Computed values

Compound	Space group	Case	expt.	Theory	Result
NbNi3	Pm-3m	-	-	DFT-r2SCAN	density 9.179 g/cm³; mean distance to the nearest neighbour 2.582 Å; lattice constant a 3.651 Å; mean distance from the Ni site to its 12 nearest neighbours 2.582 Å
CoNi2Ge3	P4/mmm	-	-	DFT-r2SCAN	density 8.725 g/cm³; mean distance to the nearest neighbour 2.524 Å; lattice constant a 2.931 Å; lattice constant c 8.735 Å; mean distance from the Ge site to its first shell of neighbours 2.612 Å
ordered AlSe0.5S0.5	R3m	-	-	DFT-PBEsol	density 3.571 g/cm³; mean distance to the nearest neighbour 2.537 Å; lattice constant a 3.530 Å; lattice constant c 21.32 Å; mean distance from the Al site to its 6 nearest neighbours 2.722 Å
Ti2SnN	R-3m	-	-	DFT-r2SCAN	density 6.463 g/cm³; mean distance to the nearest neighbour 2.317 Å; lattice constant a 3.170 Å; lattice constant c 20.23 Å; mean distance from the Sn site to its 12 nearest neighbours 3.075 Å
MnHfBr6	R-3	-	-	DFT-r2SCAN	density 5.117 g/cm³; mean distance to the nearest neighbour 2.625 Å; lattice constant a 6.650 Å; lattice constant c 18.12 Å; mean distance from the Hf site to its 6 nearest neighbours 2.616 Å
RuZn2Ge	P63/mmc	-	-	DFT-r2SCAN	density 8.237 g/cm³; mean distance to the nearest neighbour 2.483 Å; lattice constant a 4.097 Å; lattice constant c 8.445 Å; mean distance from the Ru site to its 11 nearest neighbours 2.676 Å
Mg5CdSe6	Cm	-	-	DFT-HSE06	density 3.656 g/cm³; mean distance to the nearest neighbour 2.582 Å; lattice constant a 7.329 Å; lattice constant b 12.69 Å; lattice constant c 7.329 Å; β of the conventional cell 109.5 °
HfTiSi2O8	I-4m2	-	-	DFT-r2SCAN	density 5.537 g/cm³; mean distance to the nearest neighbour 1.693 Å; lattice constant a 6.449 Å; lattice constant c 5.921 Å; mean distance from the Ti site to its 8 nearest neighbours 2.121 Å
La2IBr5	Cm	-	-	r2SCAN+D3(BJ)	density 5.078 g/cm³; mean distance to the nearest neighbour 3.050 Å; lattice constant a 13.03 Å; lattice constant b 4.267 Å; lattice constant c 9.458 Å; β of the conventional cell 90.98 °
Sc2HfC2	Immm	-	-	DFT-r2SCAN	density 6.333 g/cm³; mean distance to the nearest neighbour 2.289 Å; lattice constant a 3.282 Å; lattice constant b 4.659 Å; lattice constant c 10.03 Å; mean distance from the C site to its 6 nearest neighbours 2.307 Å
NaBiOTe	P4/nmm	-	-	DFT-r2SCAN	density 6.911 g/cm³; mean distance to the nearest neighbour 2.691 Å; lattice constant a 4.197 Å; lattice constant c 10.25 Å; mean distance from the Na site to its 8 nearest neighbours 2.993 Å
ordered NaAgSe0.5Te0.5	P-6m2	-	-	DFT-r2SCAN	density 5.358 g/cm³; mean distance to the nearest neighbour 2.873 Å; lattice constant a 4.643 Å; lattice constant c 7.775 Å; mean distance from the Na site to its 12 nearest neighbours 3.312 Å
ordered Hf0.5Ti0.5C	P4/mmm	-	-	DFT-PBEsol	density 9.314 g/cm³; mean distance to the nearest neighbour 2.230 Å; lattice constant a 3.164 Å; lattice constant c 4.459 Å; mean distance from the Ti site to its 6 nearest neighbours 2.235 Å
Sc3In3AlN7	R3m	-	-	DFT-r2SCAN	density 6.249 g/cm³; mean distance to the nearest neighbour 2.235 Å; lattice constant a 3.190 Å; lattice constant c 54.67 Å; mean distance from the Al site to its 6 nearest neighbours 2.145 Å
HfAsBi	P4/nmm	-	-	DFT-r2SCAN	density 10.71 g/cm³; mean distance to the nearest neighbour 2.755 Å; lattice constant a 4.116 Å; lattice constant c 8.465 Å; mean distance from the Bi site to its 8 nearest neighbours 3.115 Å
MgTe2	Pnnm	-	-	DFT-r2SCAN	density 5.079 g/cm³; mean distance to the nearest neighbour 2.826 Å; lattice constant a 5.804 Å; lattice constant b 7.097 Å; lattice constant c 4.437 Å; mean distance from the Te site to its 4 nearest neighbours 2.912 Å
ordered BeS0.2Te0.8	Imm2	-	-	DFT-r2SCAN	density 4.681 g/cm³; mean distance to the nearest neighbour 2.315 Å; lattice constant a 3.900 Å; lattice constant b 19.50 Å; lattice constant c 5.481 Å; mean distance from the Be site to its 4 nearest neighbours 2.388 Å
KO	P63/mmc	-	KO (Cmce): density = 2.4 g/cm³	DFT-r2SCAN	density 2.595 g/cm³; mean distance to the nearest neighbour 2.131 Å; lattice constant a 4.305 Å; lattice constant c 8.786 Å; mean distance from the K site to its 6 nearest neighbours 2.734 Å
ordered Mg0.5Zn0.5S0.5Se0.5	Cc	-	-	DFT-r2SCAN	density 3.666 g/cm³; mean distance to the nearest neighbour 2.403 Å; lattice constant a 8.033 Å; lattice constant b 8.032 Å; lattice constant c 6.895 Å; β of the conventional cell 125.2 °
W2IrCu	Cmmm	-	-	DFT-r2SCAN	density 17.99 g/cm³; mean distance to the nearest neighbour 2.673 Å; lattice constant a 5.346 Å; lattice constant b 7.956 Å; lattice constant c 2.707 Å; mean distance from the Cu site to its 12 nearest neighbours 2.731 Å
Mg3STe2	P-3m1	-	-	DFT-r2SCAN	density 4.279 g/cm³; mean distance to the nearest neighbour 2.827 Å; lattice constant a 4.037 Å; lattice constant c 9.901 Å; mean distance from the Mg site to its 6 nearest neighbours 2.859 Å
BiIn3S2Te4	R3m	-	-	r2SCAN+D3(BJ)	density 6.430 g/cm³; mean distance to the nearest neighbour 2.835 Å; lattice constant a 4.151 Å; lattice constant c 58.55 Å; mean distance from the In site to its first shell of neighbours 2.908 Å
HfNiCuIn	F-43m	biaxially strained by -3% in the (001) plane	-	DFT-r2SCAN	density 11.34 g/cm³; mean distance to the nearest neighbour 2.707 Å; shortest distance from Ni to its first shell of neighbours 2.707 Å; longest distance from Ni to its first shell of neighbours 2.707 Å; strain normal to the (001) plane 4.287 %
ordered Cs0.5K0.5Br	Fm-3m	-	-	DFT-r2SCAN	density 3.768 g/cm³; mean distance to the nearest neighbour 3.621 Å; lattice constant a 8.363 Å; mean distance from the Cs site to its 8 nearest neighbours 3.621 Å